La2HfTiO7 (Imma) / DFT (PBEsol) / cell volume per atom: 13 A^3/atom